Calculated properties

Hf5Pd in #65, +1% uniaxial strain along [100], other dimensions held
functional: PBEsol
density of states within about 0.2 eV of the Fermi level: 1.205 states/eV per atom
energy relative to the unstrained cell: 1.117 meV/atom
uniaxial stress, positive in tension: 1.883 GPa

Si5Ge4Sn in #44, +1.2% uniaxial strain along [001]
functional: HSE06
calculated smallest direct gap: 0.721 eV
energy relative to the unstrained cell: 1.097 meV/atom
uniaxial stress, positive in tension: 1.375 GPa

LiBa4TaNb2O12 in #139
functional: PBEsol
formation energy: -2.97 eV per atom

MnFe2SiGe in #6
functional: HSE06
remark: doubtful: it includes the strain energy of another functional's geometry
energy relative to the P2/m order: -1.009 meV/atom

LaY2Co2B2N3 in #139
functional: PET-OMat-S (machine-learned potential)
remark: without LO-TO splitting
highest zone-center phonon: 898 cm⁻¹

Co3RuAg6Cu6 in Pm, -0.5% uniaxial strain along [100]
functional: HISS
magnetic moment: 0.50 μB per atom

Na2AgF3 in P-3m1
functional: LDA
volume: 12.0 Å³ per atom

Co4P4Se3S in #146
functional: GW (G0W0@PBEsol)
calculated smallest direct gap: 1.670 eV

ScGaAl2O6 in #164, -1.5% uniaxial strain along [0001]
functional: PET-OMat-S (machine-learned potential)
volume: 10.2 Å³ per atom

Sr2FeAsO6 in #87, spins alternating (110) planes
functional: PBEsol
magnetic moment: 0.00 μB per atom

Hg2Mg3Te5 in #160
functional: PBEsol
volume: 33.9 Å³ per atom

Ni2Ag3 in #71, on the lattice of Ni2Cu3
functional: PBEsol
calculated band gap: 0.00 eV

CdIn4P4Se in #160
functional: r2SCAN+rVV10
calculated band gap: 0.84 eV

MgCdS2 in #123
functional: MACE-MPA-0 (machine-learned potential)
shear modulus (Hill average): 37.34 GPa
Young's modulus (Hill average): 96.34 GPa
elastic constant C11: 129.5 GPa
elastic constant C12: 50.46 GPa
elastic constant C13: 51.25 GPa
elastic constant C33: 122.7 GPa

BaRh3Zn2 in #191
functional: r2SCAN+SOC
formation energy: -0.35 eV per atom

cadmium metaniobate in #12, -2.4% biaxial strain in the (001) plane
functional: r²SCAN
calculated band gap: 3.86 eV